Calculated properties

* Ti2TaGe2 (Cmmm): r2SCAN meta-GGA magnetic moment per atom 0.0 μ_B/atom
* Ti4C2H3 (P3m1): r2SCAN meta-GGA magnetic moment per atom 0.0 μ_B/atom
* Cd₃SnSe₅ (C222): r²SCAN+rVV10 magnetic moment per atom 0.0 μ_B/atom
* Cs₂OsO₄ (Cmc2₁): r2SCAN meta-GGA magnetic moment per atom 0.0 μ_B/atom
* TaNbS (P4/nmm): DFT-LDA magnetic moment per atom 0.0 μ_B/atom
* cesium beryllium borate fluoride (CsBe₂(BO₃)F₂) (R32): r²SCAN+rVV10 magnetic moment per atom 0.0 μ_B/atom
* PtBiH (P-6m2): r²SCAN+rVV10 magnetic moment per atom 0.0 μ_B/atom
* KNa2Zn2Sb4 (P4/nmm): r2SCAN meta-GGA magnetic moment per atom 0.0 μ_B/atom
* β-mercury(II) chromate: r2SCAN meta-GGA magnetic moment per atom 0.0 μ_B/atom
* copper (Cu): r2SCAN meta-GGA magnetic moment per atom 0.0 μ_B/atom
* PaCO (C2/m): r2SCAN meta-GGA magnetic moment per atom 0.0 μ_B/atom
* ZrNbFe₃Co (R3m): r2SCAN meta-GGA magnetic moment per atom 1.2 μ_B/atom
* Hg₆(PF₆)Te₄F₃ (I4/m): r2SCAN meta-GGA magnetic moment per atom 0.0 μ_B/atom
* BaRhH₂ (P4/mmm): r2SCAN meta-GGA magnetic moment per atom 0.0 μ_B/atom
* AsPO₄ (P2₁): HSE06 hybrid DFT magnetic moment per atom 0.0 μ_B/atom
* K2SrCu (R-3m): DFT (PBEsol) magnetic moment per atom 0.0 μ_B/atom